First-principles data

- Hf3RhPd2Al3 intermetallic, thin (10-10)-oriented layer, about 12 Å thick (on the ordered crystal's own axes): PBEsol calculated band gap 0.0 eV
- YRuGa5 intermetallic (P4/mmm), neutral interstitial helium atom, 28-atom cell: MS-B86bl density of states N(E) averaged over approximately EF ± 0.4 eV 0.322 states/eV per atom
- TiTaSb (titanium tantalum antimonide) (I4/mmm), (100) slab, 4.0 Å film: PET-MAD-S 1.6 (machine-learned potential) surface energy 1.7 J m⁻²
- Zr3S2Se4 (C2/m): r2SCAN+D3(BJ) cell volume per atom 25 Å³ per atom
- GaInTeS (Pm): vdW-DF2 electron band mass 0.52 m₀
- NiV2F12 (P-1), neutral Ni-on-V antisite, 45-atom cell, from the pure elements: HSE06 (remark: doubtful: it includes the strain energy of another functional's geometry) ΔEf 10.2 eV
- WRu3Si2 (tungsten ruthenium silicide) (P4/mmm), neutral ruthenium vacancy (13-fold site), 24-atom cell: r²SCAN density of states N(E) averaged over approximately EF ± 0.4 eV 0.410 states/eV per atom
- U3H2O10 (P-1), nitrogen atom occupying an oxygen lattice site (site 5 of 5), 1 in 20: HSE06 (remark: doubtful: it includes the strain energy of another functional's geometry) substitution energy E_sub 5.7 eV
- AlInBP3(010) (Imm2), 3.7 Å film: TASK EA 3.5 eV
- RbAgC2 (rubidium silver carbide) (P4/mmm), (110) slab, 18.9 Å film: r2SCAN+rVV10 surface energy 0.2 J m⁻²
- Pd2Hf2Te7Cl (Cm), far pair: HSE06 density of states N(E) averaged over approximately EF ± 0.4 eV 0.277 states/eV per atom
- SrZn2AlSi (strontium zinc aluminum silicide) (I4mm), neutral silicon vacancy, 25-atom cell: PBEsol density of states N(E) averaged over approximately EF ± 0.4 eV 0.339 states/eV per atom
- PdAg3 intermetallic (P6_3/mmc), (10-10) slab, 9.8 Å film: HISS vacuum work function 4.4 eV
- NbV4Fe5 (P4/mmm), Ru substituting for Fe (14-fold site), 1 in 20: r²SCAN (remark: doubtful) density of states N(E) averaged over approximately EF ± 0.4 eV 0.896 states/eV per atom, spin polarisation near the Fermi level 17.53 %, total spin moment ms of the cell 18.14 Bohr magnetons, largest single-site spin moment (m_max) 2.455 Bohr magnetons
- Ru3Sc3BP2(10-10) (P-62m), 16.9 Å film: HSE12s vacuum work function 3.6 eV
- Y2Ba2Ge2O(100) (I4/mmm), 4.6 Å film: PBEsol (remark: doubtful: the gap is so narrow that the bands may be crossed or inverted) calculated band gap 0.0 eV